PET-OMat-S (machine-learned potential) gives V_{Zn}^{0} (site 2 of 6) in monoclinic Zn6S5Se [Pm] (24-atom simulation cell, with respect to the elemental phases) an E_f of 3.72 eV.
HSE06 predicts that orthorhombic Ag2CaGeF8(010) surface [Cmmm] (film 3.8 angstroms in thickness) has a mean distance to the closest neighbouring atom of 1.986 Å, a film thickness (nucleus to nucleus) of 2.454 Å and a closest atom–atom distance of 1.802 Å.
r2SCAN predicts that Ta substituting for W in WMo2Al [P42/mmc] (1 in 8) has an energy of substitution of -0.30 eV.
HSE06 predicts that a neutral O interstitial in Y6IrO12 [R-3] (38-atom cell) has a maximum host-atom displacement of 0.305 Å.
LDA predicts that Sn substituting for Sb (site 1 of 3) in GaAl5As3Sb3 [Pmm2] (1 in 6) (remark: doubtful: it includes the strain energy of another functional's geometry) has an energy of substitution of 0.97 eV.
PBEsol gives Ag_{Au} in monoclinic AuNiY [P21/c] (1/8 substitution) an energy of substitution of 0.76 eV.
vdW-DF2 predicts that cubic rhenium ditelluride [Pa-3] has a DOS within ~0.4 eV of E_F of 1.100 states/eV per atom.
r2SCAN predicts that monoclinic Sc4Y2P2As3Sb [Cm] has an enthalpy of formation of -1.58 eV/atom.
r²SCAN+SOC gives Cd substituting for In (site 3 of 3) in NiIn6 [P4/mmm] (1 in 24) a DOS within ~0.4 eV of E_F of 0.479 states/eV per atom.
mBEEF gives Au_{Nb} in AlNb2C MAX phase (1/16 substitution) a DOS within ~0.4 eV of E_F of 0.371 states/eV per atom.
N12 gives hexagonal SnPd [P63/mmc] a DOS within ~0.2 eV of E_F of 0.493 states/eV per atom and an average v_F of 7.921 10⁵ m/s.
r2SCAN predicts that the (10-11) surface of Ta7Rh6 [R-3m] (4.4 Å film) has a mean distance to the closest neighbouring atom of 2.552 Å, a film thickness (nucleus to nucleus) of 3.632 Å and a closest atom–atom distance of 2.511 Å.